Simulation summary

Calculations on an H atom (neighbours Ga at 1.62 Å (which has 3 O), Zn at 1.93 Å (3 O); nearest O at 2.77 and 2.92 Å) at an O vacancy holding one H (charge 0; as H on metal; the missing O was bonded to 2 Ga and 1 Zn; nearest metals Zn at 1.8 Å, Ga at 1.9 Å, Ga at 2.1 Å, Zn at 3.4 Å and Ga at 3.5 Å) in amorphous Ga-Zn-O with Ga:Zn = 1:1 with LAK on r2SCAN geometries (remark: a learned potential made the glass; this form is never the stable one in HSE06) yield a l = 0 component of the spin population in the atom's PAW augmentation sphere of 0.016 electrons.
Calculations on intact adsorbed NH2 on bare RuAl(110) (coverage 1.00 per nm²) with r2SCAN on r2SCAN+rVV10 geometries yield a work function of the adsorbate-covered surface of 4.35 eV.
With r2SCAN, we obtain for an O atom (bonded to 2 In and 1 Ga; to 2 In, 1 Ga and 1 Zn without the defect; 3.06 Å from the defect) at an O vacancy holding two H (charge +2; as one H on metal and a hydroxyl; the missing O was bonded to 2 In and 1 Ga; nearest metals Ga at 1.8 Å, In at 2.3 Å, In at 2.4 Å, Ga at 3.2 Å and In at 3.4 Å) in a-InGaZnO4 at a low density of 5.24 g/cm³ (remark: such values missed their lab check; a learned potential made the glass) a ¹⁷O quadrupole coupling constant (C_Q) of 3.28 MHz and an asymmetry parameter η of the electric field gradient tensor of 0.35.
Calculations on an interstitial Zr atom in Si-I (charge +1, spin 3/2, about Td symmetry, nucleus: Si with 4 Si at 2.32 to 2.35 Å, 4.84 Å from the atom with the most spin, mean of 4 alike) with HSE06 (remark: the isotropic part lacks core polarization) yield a ²⁹Si HFC Axx (principal value of smallest magnitude) of -8.71 MHz, a median-magnitude eigenvalue of A(²⁹Si) of -8.71 MHz and a largest-magnitude principal value of the ²⁹Si hyperfine tensor of -9.86 MHz.
With RPBE on rescaled r2SCAN geometries, we obtain for the H–vacancy complex in cubic Pt in Fm-3m (H next to 3 Pt) (remark: run without spin, though r2SCAN would give the crystal moments) a binding energy of interstitial hydrogen to the vacancy excluding ZPE (positive for attraction) of 0.50 eV and an energy released when the vacancy captures an interstitial H atom (positive if exothermic, with r²SCAN zero-point correction) of 0.51 eV.
With ωB97M-V//ωB97X-D3(BJ), we obtain for the gas-phase EI fragmentation pathway BBrI + e⁻ → BI + Br⁺ + 2e⁻ (remark: not checked against measurements) a thermodynamic energy threshold E_thr at 0 K of 14.52 eV.
With transition-state theory on r2SCAN+rVV10, we obtain for the reaction [C2H5O]* + Hf(NMe2)4 → NMe2* + [C2H5O]Hf(NMe2)3 (Hf(NMe2)4 = tetrakis(dimethylamido)hafnium) at a full inhibitor layer of ethanol (bound by EtOH → C2H5O* + ½ H2; 4.7 per nm²), less one molecule per cell, on bare Cu(111) (1.48 nm² cell, gas at 10 Pa) (remark: not checked against measurements; from a constrained structure, not a true saddle; the top may be a constrained point on the way into the layer; with estimated vibrations) a log10 of the net rate per site in s⁻¹ at 150 °C, for this reaction in the absence of competing ones of -2.7, a log10 of the net rate per site in s⁻¹ at 250 °C, for this reaction in the absence of competing ones of -3.2 and a log10 of the net rate per site in s⁻¹ at 350 °C, for this reaction in the absence of competing ones of -3.5.
Calculations on HCHO adsorbed on Al-terminated γ-TiAl(110) with rev-vdW-DF2 (remark: this method missed its lab check) yield an E_ads (negative if bound) of -2.15 eV and a ΔEf (vs. CH4(g), H2O(g), H2(g)) of 0.19 eV.
Calculations on off-center C on the Si site in cubic Ni3 Si1 in Pm-3m with RPBE + defect scattering theory (remark: not checked against measurements; may not be converged with the cell's size) yield a specific residual resistivity (dilute limit) of 20.1 μΩ cm per at.%.
With transition-state theory on optB88-vdW//r2SCAN+rVV10, we obtain for the reaction [C5H7O2]* + Ru(chd)(CO)3 → [C5H7O2]Ru(chd)(CO)2* + CO (Ru(chd)(CO)3 = tricarbonyl(1,3-cyclohexadiene)ruthenium) at a full inhibitor layer of acetylacetone (enol) (bound by Hacac → C5H7O2* + ½ H2; 3.4 per nm²), less one molecule per cell, on clean TiN(100) (1.78 nm² cell, gas at 10 Pa) (remark: not checked against measurements; from a constrained structure, not a true saddle; its electronic state is in doubt; the final products' energy is unknown; with estimated vibrations) a log10 of the net rate per site in s⁻¹ at 150 °C, for this reaction in the absence of competing ones of -23.2, a log10 of the net rate per site in s⁻¹ at 250 °C, for this reaction in the absence of competing ones of -19.2 and a log10 of the net rate per site in s⁻¹ at 350 °C, for this reaction in the absence of competing ones of -16.4.
With transition-state theory on rev-vdW-DF2//r2SCAN+rVV10, we obtain for tetrakis(dimethylamido)hafnium adsorbed on a full inhibitor layer of butylamine (bound by BuNH2 → C4H10N* + ½ H2; 2.5 per nm²) on bare Ru(0001) surface (1.57 nm² cell, gas at 10 Pa) (remark: not checked against measurements; with estimated vibrations) a base-10 logarithm of the equilibrium fractional coverage of the intact adsorbate at 250 °C, without reactions of -8.1.
With RPBE//r2SCAN+rVV10, we obtain for an α-quartz SiO2(0001) slab with 7.0 HF adsorbed per nm² of its initially bare, Si–O–Si-bridged face (1.44 nm² cell) (remark: a rebuilt layer, which a real surface needn't reach) a vacuum-level shift ΔE_vac from the unmodified surface, with the slab-interior potential as reference of -0.33 eV.
With PBEsol, we obtain for N on O's site in a stack of orthorhombic Hf0.5Zr0.5O2 between TiN(111) electrodes with 5.6 more O per nm² (1.3 Å from the electrode's outer plane at interface 2, at a site bonded to 3 Ti + 1 Zr, 6.3×10¹³ per cm²) (remark: one site in one model; the oxide holds a little charge at the Fermi level; only its sign was checked against measurements) a ΔSBH for electrons (positive = increase in effective work function) of 0.06 eV.
Calculations on a Ga dopant on a Zr site in monoclinic ZrO2 in P2_1/c (in its lowest form at each charge) with DD-r2SCAN (remark: not checked against measurements) yield a lowest principal value of the force dipole tensor at defect charge q = -1, Fermi level at the top of the valence band (positive when it dilates the crystal) of -10.9 eV, a second-largest principal value of the elastic dipole tensor Pij at q = -1 with the Fermi level at the valence band edge (positive sign for expansion) of -2.1 eV and a largest principal elastic dipole component, q = -1, Fermi level referenced to and set at the VBM (positive sign for lattice dilation) of 1.4 eV.
With ωB97M-V//ωB97X-D3(BJ), we obtain for the gas-phase dissociative electron attachment e⁻ + WCl5(OMe2) → WCl4(OMe2) + Cl⁻ (remark: not checked against measurements) a thermodynamic energy threshold E_thr at 0 K of -0.98 eV.
With transition-state theory on PBE0-D3(BJ), we obtain for the gas-phase reaction RuCpEt(CO)2 + HF → RuEtF(CO)2 + CpH (remark: not checked against measurements; the saddle lies below the separated products; the barrier from the reactants' complex may be much higher) a log10 k_eff (s⁻¹) per molecule at 100 Pa co-reactant pressure and 200 °C of -7.7, a log10 k_eff (s⁻¹) per molecule at 100 Pa co-reactant pressure and 300 °C of -6.0 and a log10 k_eff (s⁻¹) per molecule at 100 Pa co-reactant pressure and 400 °C of -4.7.
With r2SCAN+rVV10, we obtain for polar Pca2₁ ZrO2 containing Mg on 3.12% of cation sites together with compensating O-site vacancies on 1.56% of O sites ((001) film at +3% biaxial strain, one quasi-random Zr31MgO63 cell, uniform polarization reversal with the polar and spacer layers swapping roles) an average anion displacement relative to the cations of 0.441 Å and an effective anion charge averaged over the switching path of -1.84 e.
Calculations on RhCl(PF3)/Rh(211) with r2SCAN+rVV10//rev-vdW-DF2 (remark: the same calculation in rev-vdW-DF2 missed its lab check; some starts fell apart, so it may be short-lived; the slab's lower magnetic state isn't used) yield a formation energy with Rh(s), HCl(g), HF(g), PH3(g) and H2(g) as reference species of -4.79 eV.
With LDA, we obtain for Si-doped polar orthorhombic Hf0.5Zr0.5O2 (Pca2₁) with Si on 6.25% of cation sites ((001) film at -3% biaxial strain, one quasi-random Hf15Zr15Si2O64 cell, single domain, axis 1 the long one and 3 along the polarization as counted from fluorite) (remark: not checked against measurements) a 31 component of the piezoelectric stress tensor e of -0.45 C/m2, a 32 component of the piezoelectric stress tensor e of -1.65 C/m2, a 15 component of the piezoelectric stress tensor e of 0.09 C/m2 and a 24 component of the piezoelectric stress tensor e of 0.89 C/m2.
With r2SCAN+rVV10, we obtain for a Hf atom (bonded to 4 I, and to 3 O of the surface) of intact adsorbed HfI4 on 4H-SiC(0001) surface with one OH bonded to each topmost Si atom (coverage 1.02 per nm²) (remark: an idealized termination) a min. Hf-I bond distance of 2.79 Å, a largest bond length d(Hf–I) of 2.94 Å, a shortest adsorbate–surface Hf–O distance of 2.29 Å, a d_max(Hf–O) to the surface of 2.40 Å and a height z (z = 0 at the top heavy atom of the adsorbate-free surface) of 1.7 Å.
With rev-vdW-DF2, we obtain for gaseous InC4H13N2, the monomer of In2(C2H7N2)2(Me)4 (C2H7N2 has SMILES CN(C)[NH-]) (from the crystal with space group P-1, 1 formula unit per primitive cell, hypothetical packing copied from the Ga analogue) an electric dipole moment of 0.45 D and a lowest vibrational frequency in the harmonic approximation of 24 cm^-1.
With r2SCAN-D4//ωB97X-D3(BJ), we obtain for gas-phase SiFCl2 fragmenting into SiCl2 and atomic fluorine (remark: not checked against measurements) a ΔE_diss(0 K) of 4.89 eV.
Calculations on the gas-phase EI fragmentation SbH2I + e⁻ → [SbHI]⁺ + H + 2e⁻ with r2SCAN-D4//ωB97X-D3(BJ) (remark: not checked against measurements) yield a thermodynamic energy threshold E_thr at 0 K of 10.76 eV.
With DD-PBE0 on r2SCAN+rVV10 geometries, we obtain for an anatase TiO2 supercell of 8 formula units with 1 Y substituting for Ti and 1 F for O (lowest arrangement found, stress-free, space group Cm) (remark: not checked against measurements; functionals give different space groups) a calculated bandgap energy of 3.66 eV.
Calculations on a Fe dopant on a Si site in sinoite (Si2ON2) with r2SCAN yield a Q_Bader(Fe), q = 0 of 1.69 e, a Q_Bader(Fe), q = -1 of 1.67 e and a Q_Bader(Fe), q = -2 of 1.30 e.
Calculations on a free-standing (101) film of 5 cation layers cut from non-polar orthorhombic (Pbcn) HfO2 (indexed on a 4.9 × 5.7 × 5.2 Å cell, bare) with r2SCAN+rVV10 (remark: this method missed its lab check) yield a bulk-referenced out-of-plane strain between cation planes 1 and 2 (labeled from the surface, two-face average) of -18.3 % and a bulk-referenced out-of-plane strain between cation planes 2 and 3 (labeled from the surface, two-face average) of 8.0 %.
With r2SCAN-D4//ωB97X-D3(BJ), we obtain for the process e⁻ + CHF=CF → C2F2⁻ + H (DEA, gas phase) (parent molecule: 1,2-difluorovinyl radical) (remark: not checked against measurements) a thermodynamic energy threshold E_thr at 0 K of 2.14 eV.
Calculations on Be-doped wurtzite ZnO with Be on 25% of cation sites ((0001) film at -3% biaxial strain, one quasi-random Zn36Be12O48 cell) with PBEsol (remark: not checked against measurements) yield a piezoelectrically stiffened longitudinal sound velocity along the c axis of 6.90 km s⁻¹.
With CCSD(T)//ωB97X-D3(BJ), we obtain for the gas-phase ion-pair formation e⁻ + NHtBu → (CH3)2CNH⁺ + CH3⁻ + e⁻ (parent molecule: tert-butylaminyl radical) (remark: not checked against measurements) a thermodynamic energy threshold E_thr at 0 K of 9.68 eV.
With transition-state theory on optB88-vdW//r2SCAN+rVV10, we obtain for the reaction MeSH → SMe* + H* (by S-H scission; MeSH = methanethiol) on non-crystalline Al2O3 with 7.2 surface OH groups per square nanometer (1.11 nm² cell, gas at 10 Pa) (remark: r2SCAN+rVV10 missed its lab check on sticking probabilities; one patch of a glass that a learned potential made; the product can fall back, so it assumes a further step that takes 1 s; the slab has a lower form; with estimated vibrations) a log10 of the net rate per site in s⁻¹ at 150 °C, for this reaction in the absence of competing ones of -8.3, a log10 of the net rate per site in s⁻¹ at 250 °C, for this reaction in the absence of competing ones of -9.1, a log10 of the net rate per site in s⁻¹ at 350 °C, for this reaction in the absence of competing ones of -9.6 and a log10 of the net rate per site in s⁻¹ at 450 °C, for this reaction in the absence of competing ones of -9.9.
Calculations on the gas-phase reaction AlMe2(iBu) → AlMe2 + iBu with a collision-limit estimate on ωB97M-V//PBE0-D3(BJ) (remark: not checked against measurements) yield an upper bound on log10(k∞/s⁻¹) at 200 °C of -18.1, an upper bound on log10(k∞/s⁻¹) at 300 °C of -11.5 and an upper bound on log10(k∞/s⁻¹) at 400 °C of -6.9.
Calculations on one chlorine atom introduced into the amorphous Ta4N5 structure (in one cell, at the highest saddle of the easiest endless path, with nearby atoms Ta 2.47, N 2.53, N 2.55, Ta 2.55, N 2.58, Ta 2.60, Ta 2.78, N 2.81, Ta 2.81, Ta 2.96 Å away, without zero-point energy) with RPBE on rescaled r2SCAN geometries (remark: not checked against measurements; a most stable site has a host atom moved to another place, and a lower one may have been missed; an unconverged hop may be higher; for H in metallic glasses such barriers are mostly above the measured ones; a learned potential made the glass) yield an activation energy for diffusion of 3.00 eV.